Computed values

Compound	Case	Method	Remark	Result
amorphous In-Ga-Zn oxide (In:Ga:Zn = 4:2:3)	Zn atom (bonded to 5 O; to 4 O without the defect; 3.58 Å from the defect) at an O vacancy holding one H (charge +1; as H on metal; the missing O was bonded to 2 In and 1 Ga; nearest metals Ga at 1.6 Å, In at 2.1 Å, In at 2.9 Å, In at 3.1 Å and Ga at 3.2 Å)	LAK on r²SCAN geometries	such values missed their lab check; a learned potential made the glass	nuclear quadrupole coupling constant C_Q of ⁶⁷Zn -17.1 MHz
Mn at the Σ9 (114)[1-10] symmetric tilt grain boundary in fcc Cu	one solute atom per 1.08 nm²	PBEsol	only its sign in r2SCAN was checked against measurements	change in Griffith work of interfacial separation per solute atom (Rice-Wang, negative if embrittling), solute kept at the site where cleavage finds it 0.16 eV
the gas-phase reaction Bi(SiMe3)Cl2 → BiCl2 + SiMe3	-	ωB97M-V//PBE0-D3(BJ)	not checked against measurements	bond dissociation enthalpy, ΔH_298 229.5 kJ/mol; reaction Gibbs free energy at 298 K and 1 bar 177 kJ/mol; reaction Gibbs free energy at 500 K and 1 bar 140 kJ/mol; reaction Gibbs free energy at 700 K and 1 bar 103 kJ/mol
the reaction CH3Cl* → CH3* + Cl* on Al/Ir-terminated IrAl(110)	-	RPBE//rev-vdW-DF2	the reactant is unbound in this method, so this means little	activation energy (Ea) relative to the adsorbed reactant state 0.91 eV